Calculated properties

| Compound | Space group | System | Functional | Remark | Result |
|---|---|---|---|---|---|
| triclinic Cd4 Ge1 Mg4 Se16 Zn7 | P1, no. 1 | - | HSEsol | - | volume 24.9 A^3/atom |
| cubic potassium sodium mercury telluride (KNaHgTe) | F$\bar{4}$3m, no. 216 | - | r2SCAN+rVV10 | - | magnetic moment per atom 0.00 μB/atom |
| triclinic tin germanide (SnGe$_{5}$) | P$\bar{1}$, no. 2 | (01$\bar{1}$) slab | r2SCAN+rVV10 | may be polar | γ$_{surf}$ 1.17 J m⁻² |
| Hf2Te | C2/m | - | r2SCAN | - | area-weighted mean surface energy from the Wulff construction 0.45 J m⁻²; area fraction of the dominant facet family in the Wulff shape 53 %; flatness of the Wulff construction 3.6; degree of elongation of the equilibrium particle shape 1.42; energy of formation of a 5 nm nanocrystal -0.406 eV per atom |
| wurtzite GaAs(11$\bar{2}$0) surface | - | - | r2SCAN | on (11−20), next to As and Ga | energy barrier for dissociating gaseous H$_{2}$ on the surface (r²SCAN) 0.89 eV; E$_{TS}$ for H$_{2}$ dissociation in r2SCAN 0.89 eV; energy of dissociatively adsorbed H$_{2}$ with adjacent fragments, using the r²SCAN functional 0.02 eV |
| trigonal thallium titanium fluoride (Tl$_{2}$TiF$_{6}$) | P$\bar{3}$m1, no. 164 | - | r2SCAN | - | magnetic moment per atom 0.00 μB/atom |
| tetragonal zinc cobalt selenide (Zn$_{3}$CoSe$_{4}$) | I$\bar{4}$2m, no. 121 | (102) slab | r2SCAN | - | γ$_{surf}$ 0.49 J m⁻² |
| tetragonal magnesium mercury zinc telluride (Mg$_{2}$HgZnTe$_{4}$) | I$\bar{4}$2m, no. 121 | - | r2SCAN+rVV10 | - | mass per unit volume 5.27 g cm⁻³; energy relative to competing phases 14 meV/atom; cohesive energy 2.67 eV per atom |